Simulation summary

monoclinic Ga2InTe3 (space group C2/m, No. 12)
functional: r2SCAN+rVV10
bulk modulus K: 22 GPa

orthorhombic BeTl2Cl4 (space group Pnma, No. 62), carriers: electrons
functional: HSE06 hybrid DFT
m_e* (HSE06, lightest direction): 1.28 mₑ
HSE06 electron effective mass along the heaviest direction: 3.88 mₑ
assured electron density-of-states effective mass (HSE06): 2.35 mₑ
HSE06 conduction-band complexity factor: 2.1
assured electron complexity factor (HSE06): 1.3
HSE06 minimum direct CB1–CB2 splitting near the CBM: 0.00 eV

murchisite (Cr5S6), (0001) face
functional: r2SCAN meta-GGA
work function: 4.27 eV

orthorhombic AlNi3Sc3 (space group Cmcm, No. 63)
functional: r2SCAN meta-GGA
net magnetic moment μ: 0.00 μ_B/atom

rhombohedral TaNaN2 (space group R-3m, No. 166), (10-14) face
functional: r2SCAN+rVV10
surface formation energy: 1.13 J/m2

orthorhombic Ag3SbS4 (space group Pmn21, No. 31)
functional: HSE06 hybrid DFT
theoretical direct band gap: 1.19 eV

popovite (Cu5O10As2)
functional: HSE06 hybrid DFT
HSE06 maximum zone-center phonon frequency without the non-analytical term correction: 870 cm⁻¹
dS/dΩ of the strongest Raman line with ω > 50 cm⁻¹ (HSE06): 157.6 10⁻⁹ per cm and steradian
sum of HSE06 scattering efficiencies of all Raman peaks above 50 cm⁻¹ excluding longitudinal optical phonons: 819.9 10⁻⁹ per cm and steradian
fraction of the total integrated Raman intensity in the strongest peak (HSE06): 19 %

BiRhTe (space group P213)
functional: G0W0@r2SCAN, with spin-orbit coupling where it matters, at 300 K
hole DOS effective mass (G0W0): 1.39 mₑ

tetragonal Hf2Ba3O7 (space group I4/mmm, No. 139)
functional: r2SCAN, of the electrons alone, at long wavelengths
optical anisotropy Δn: 0.012
refraction index: 2.040

orthorhombic Al9Cu4Sc11 (space group Cmmm, No. 65), (021) face
functional: r2SCAN meta-GGA
surface formation energy: 1.59 J/m2

tetragonal Sr4SbAsO (space group I4mm, No. 107)
functional: HSE06 hybrid DFT
HSE06 lattice thermal conductivity in the a direction at room temperature from the phonon BTE: 2.11 W/m·K
κ_L along b at room temperature (BTE, HSE06): 2.11 W/m·K
lattice part of the thermal conductivity parallel to c at room temperature (Boltzmann transport theory, HSE06 hybrid DFT): 1.42 W/m·K
Λ_50 at room temperature (phonon BTE, HSE06): 20.6 nm
isotopically pure mean κ_L at room temperature (HSE06, BTE): 1.89 W/m·K
Γ_4ph/Γ_total of heat-carrying modes (300 K, BTE, HSE06): 12.0 %

monoclinic ZrSi2O6 (space group C2/c, No. 15)
functional: r2SCANh
theoretical direct band gap: 6.67 eV
volumetric mass density: 3.52 g/cc
E_hull (compound itself excluded from the hull): 59 meV per atom

cubic Cr4GaAgS8 (space group F-43m, No. 216)
functional: r2SCAN meta-GGA
formation enthalpy: -0.96 eV/atom

tetragonal HfBaN2 (space group P4/nmm, No. 129)
functional: HSE06 hybrid DFT
HSE06 lattice thermal conductivity in the a direction at room temperature from the phonon BTE: 7.16 W/m·K
κ_L along b at room temperature (BTE, HSE06): 7.16 W/m·K
lattice part of the thermal conductivity parallel to c at room temperature (Boltzmann transport theory, HSE06 hybrid DFT): 3.83 W/m·K
Λ_50 at room temperature (phonon BTE, HSE06): 12.3 nm
isotopically pure mean κ_L at room temperature (HSE06, BTE): 6.07 W/m·K
Γ_4ph/Γ_total of heat-carrying modes (300 K, BTE, HSE06): 12.5 %

rhombohedral SnInNi3Se2 (space group R-3m, No. 166), (0001) face, ISPIN = 1
functional: r2SCAN+rVV10
surface formation energy: 0.71 J/m2

tetragonal In2Mg2Ba (space group I4/mmm, No. 139)
functional: r2SCAN+rVV10
average volume per atom: 29.5 Å^3/atom

MgHg2CdTe4 (space group I-42m)
functional: r2SCAN meta-GGA
κ_L along a at room temperature (BTE, r2SCAN): 0.88 W/m·K
phonon thermal conductivity along b at room temperature from r²SCAN Boltzmann transport calculations: 0.88 W/m·K
κ_L along c at room temperature (r2SCAN-BTE): 0.62 W/m·K
phonon mean free path at 50% cumulative lattice thermal conductivity at room temperature (BTE, r2SCAN): 18.3 nm
r2SCAN-BTE orientationally averaged lattice thermal conductivity at room temperature in the isotopically pure limit: 0.79 W/m·K
relative weight of four-phonon processes in the scattering of heat-conducting phonons at room temperature (r2SCAN Boltzmann transport): 34.5 %

orthorhombic Ni3O5H4 (space group Pnma, No. 62)
functional: r2SCAN+U
volumetric mass density: 3.92 g/cc
E_hull (compound itself excluded from the hull): 43 meV per atom

Ho3N2Se (space group P63/mmc)
functional: r2SCAN meta-GGA
bulk modulus K: 139 GPa

orthorhombic LiSi2N3 (space group Cmc21, No. 36)
functional: r2SCAN meta-GGA
high-frequency dielectric constant ε_∞: 4.02
lowest optic-mode frequency ω_opt,min: 269 cm⁻¹
maximum zone-center phonon frequency with LO-TO splitting: 1224 cm⁻¹
Pekar factor 1/ε_∞ − 1/ε_0: 0.1302

cubic Mg3AgSe4 (space group Pm-3m, No. 221)
functional: r2SCAN+rVV10
average volume per atom: 20.3 Å^3/atom

monoclinic V4Cu2CaBa4F28 (space group C2, No. 5)
functional: r2SCAN+U
formation enthalpy: -3.38 eV/atom

cubic InPtGe (space group F-43m, No. 216)
functional: r2SCAN meta-GGA
bulk modulus K: 117 GPa

hexagonal Sr3Ba3Sb2N2 (space group P63/mmc, No. 194)
functional: r2SCAN meta-GGA
G-modulus: 31 GPa
modulus of elasticity in tension: 74 GPa